DFT results

Formula  Case  Theory  Remark  Result
Ga vacancy near the SiO₂/GaN(11̄00) interface  6.2 Å into the GaN from interface 2, at a site bonded to 4 N  HSE06  one site in one model  net spin moment (charge state -2) 1 μB; shortest distance across the vacancy, N-N (charge state -2) 3.42 Å; largest Hirshfeld spin of one atom, on N (charge state -2) 0.74 μB
indium zinc oxide (amorphous, 1 In per 2 Zn)  O atom (bonded to 1 In and 3 Zn; 3.22 Å from the defect) at interstitial H (charge -1; as H on metal; nearest metals Zn at 1.6 Å, Zn at 1.7 Å, In at 2.8 Å, Zn at 2.8 Å and Zn at 3.3 Å)  r²SCAN  such values missed their lab check; a learned potential made the glass; usually not the lowest form at this charge  quadrupole coupling C_Q of ¹⁷O 2.80 MHz; field-gradient asymmetry η 0.83
NH₂ on fluorinated α-Al₂O₃(0001) (5.1 terminal and 5.1 bridging F per nm²)  coverage 0.73 per nm², intact  rev-vdW-DF2//r²SCAN+rVV10  not checked against measurements  adsorption energy (negative if bound) -1.39 eV
aqueous Ge(OH)₃-OSiH₃ + H₃PO₄ reaction (Ge–O cleavage, SiGe oxide cluster model)  2 further explicit waters, etchant at 1 mol/L, an alternative to the lowest path found, associative path  LC-ωPBE-D3(BJ)/SMD//B3LYP-D4  this method missed its lab check  Gibbs energy barrier at 25 °C (largest rise from the reactants or any minimum reached first) 45.4 kJ/mol
4H-SiC  As(Si)–V(Si) center, on the hexagonal site of Si and the quasi-cubic site of Si, net spin 1 μB at charge -2 and 0 μB at charge -3, in a metastable form at charge -2  HISS + one-dimensional multiphonon theory with HSE06 coupling  such values missed their lab check badly, and real capture can be far faster  direct multiphonon capture cross-section at 300 K (electron capture at charge -2) 2.8e-20 cm²
a-SiO₂-coated a-InGaZnO₄  O atom (bonded to 1 H at 0.97 Å, 1 Zn at 2.11 Å and 2 In at 2.20 to 2.42 Å; bonded to the added H; 2.0 Å into the amorphous InGaZnO4 from the interface) at an O vacancy with added H and F (charge +2; 2.9 Å into the amorphous InGaZnO4 from the interface) in a stack  r²SCAN ΔSCF on HSE06 geometries  atoms' shifts narrowly missed their lab check; one small model of the interface; includes a wider rearrangement of the stack  core-level O 1s binding-energy shift (relative to the mean line inside the amorphous InGaZnO4 without the defect) 1.60 eV
2H-MoS2 (P63/mmc) with O on 1% of the S sites (3.7×10²⁰ cm⁻³)  bulk layered crystal, periodic array of neutral dopants, at the undoped r2SCAN+rVV10 lattice, site symmetry 3m  r²SCAN+rVV10  not checked against measurements  mean nearest-neighbor distance of O 2.066 Å; displacement of O from the lattice site 0.52 Å; mean nearest-neighbor distance of the replaced atom in the undoped host 2.405 Å
clean Ru(0001) surface  C atom (in C5O5W; bonded to O and W; one of 3 alike) of the adsorbed product of the step W(CO)6 → W(CO)5* + CO*, coverage 0.99 per nm²  r²SCAN ΔSCF on r²SCAN+rVV10 geometries  its lab check passed, but had no case like this; the product may have lower forms  core-level C 1s binding energy (from the Fermi level, calibrated to one measured line) 285.89 eV